Fe<sub>2</sub>RuB<sub>3</sub> [#155] by rVV10 -> formation energy -0.13 eV/atom
ScBi2SbTe6 [Pm], Se substituting for Te (site 1 of 6), 1 in 24 by MACE-MPA-0+D3(BJ) (machine-learned potential) -> substitution energy -0.51 eV
indium vanadate-I, indium-site manganese (Mn<sub>In</sub>) (site 2 of 2), site fraction 1/4 by r²SCAN -> substitution energy 0.00 eV
Co2FeSi [Fm-3m] by PBEsol+DMFT -> largest lasting moment of a d shell in the paramagnet 2.496 μB, largest instantaneous moment of a d shell 2.706 μB
Hf<sub>4</sub>Rh<sub>3</sub>Zn(100) slab [#139], 9.2 Å thick film by GGA-PBEsol -> work function 4.11 eV
MgIr<sub>2</sub>(10-10) slab [#194], 13.4 Å thick film by MACE-MPA-0 (machine-learned potential) -> surface energy 1.71 J/m2
Hf4SnC2Bi [P-6m2], Al substituting for Sn, 1 in 4 by r²SCAN -> density of states within about 0.4 eV of the Fermi level 0.369 states/eV per atom
Ga<sub>6</sub>AsP<sub>5</sub> [#146] by TASK -> median energy of the optical transitions 5.462 eV
Sr<sub>2</sub>Ag<sub>2</sub>ZrSe<sub>3</sub>S<sub>2</sub> [#12] by GGA-PBEsol -> volume 23.5 Å³/atom
Sc<sub>4</sub>AsS<sub>3</sub>(100) slab [#139], 10.4 Å thick film by r²SCAN -> calculated band gap 0.00 eV
PdSbF<sub>6</sub>(001) slab [#225], 8.3 Å thick film by HSE -> calculated band gap 0.00 eV
YRuAl<sub>11</sub> [#2], neutral yttrium-on-aluminum antisite (Y<sub>Al</sub>) (next to 10 Al), 26-atom simulation cell by mBEEF -> density of states within about 0.4 eV of the Fermi level 0.403 states/eV per atom
rock-salt PbSe [Fm-3m], neutral Ar interstitial, 32-atom cell, Pb-rich by vdW-DF3-opt1 (remark: doubtful: it includes the strain energy of another functional's geometry) -> formation energy 2.53 eV
MgHf<sub>4</sub>In<sub>5</sub>(101) slab [#123], 9.2 Å thick film by HISS -> calculated band gap 0.00 eV
FeAs<sub>4</sub> [#12], arsenic-site sulfur (S<sub>As</sub>) (next to 3 As and 1 Fe), site fraction 1/24 by GGA-PBEsol (remark: doubtful: the reference from which the result counts may be unsound) -> substitution energy 0.28 eV
cubic indium(III) nitride, indium-site ruthenium (Ru<sub>In</sub>), site fraction 1/16 by HSE (remark: doubtful: it includes the strain energy of another functional's geometry) -> substitution energy 2.42 eV
Ca<sub>4</sub>AlSn<sub>3</sub>(101) slab [#140], 13.3 Å thick film by r²SCAN -> mean distance to the nearest neighbour 3.015 Å, distance between the film's outermost nuclei 11.91 Å, shortest distance between two atoms 2.652 Å
ZrTi3O8 [P-4m2], neutral Ti vacancy (site 2 of 2), 48-atom cell by r²SCAN -> mean outward shift of the defect site's first shell of neighbours 0.256 Å, largest shift of a host atom 0.606 Å
wurtzite-stannite Cu2ZnGeS4 [Pmn21], Ti substituting for Cu, 1 in 8 by HSE (remark: doubtful: the cells may differ in a second way, such as a distortion that only some of them made, so their differences needn't come from the stated change) -> net spin moment of the cell 1 μB, largest spin moment on one atom 0.777 μB
ClH2NdO2 [P2_1/m, No. 11], neutral oxygen vacancy (site 1 of 2), supercell of 24 atoms by HSE -> calculated widest gap near the Fermi level 4.588 eV, calculated gap between filled and empty levels 4.588 eV, net spin moment of the cell 12 μB, largest spin moment on one atom 2.829 μB
Sc<sub>4</sub>HfN<sub>4</sub> [#166], neutral nitrogen-site vacancy (V<sub>N</sub>) (next to 3 Hf and 3 Sc), 36-atom simulation cell by r²SCAN+SOC -> density of states within about 0.4 eV of the Fermi level 0.355 states/eV per atom
Cu5Si [P-62m], neutral Cu vacancy (next to 10 Cu and 2 Si), 36-atom cell by HISS -> density of states within about 0.4 eV of the Fermi level 0.244 states/eV per atom
Mn<sub>4</sub>Ir<sub>3</sub>PtSn<sub>4</sub> [#215] by TM (remark: not the ground state) -> density of states within about 0.4 eV of the Fermi level 0.757 states/eV per atom, spin polarisation near the Fermi level -29.78 %, largest spin moment on one atom 3.658 μB, energy of mixing from MnPtSn and MnIrSn in the F-43m structure 2.082 meV/atom
WMo3Se4Te4, sheet by HSE -> calculated widest gap near the Fermi level 1.795 eV, calculated gap between filled and empty levels 1.795 eV